Computed values

## In2Al4P5As [P3m1]
DFT-PBEsol results
hole effective mass m_h* harmonically averaged over directions: 0.311 mₑ
VRH shear modulus G: 39.03 GPa
E_VRH: 100.1 GPa
c11: 136.1 GPa
c12: 50.64 GPa

## half-Heusler HfRhBi
DFT (LDA) results
hole effective mass m_h* harmonically averaged over directions: 0.265 mₑ
VRH shear modulus G: 58.13 GPa
E_VRH: 154.4 GPa
c11: 227.6 GPa
c12: 111.3 GPa

## Ba2SrTiSn2O9 [P-3m1]
r2SCAN-L results
hole effective mass m_h* harmonically averaged over directions: 1.155 mₑ

## tetragonal CuHg2BS4 [I-4, no. 82]
r2SCAN+SOC results
hole effective mass m_h* harmonically averaged over directions: 0.313 mₑ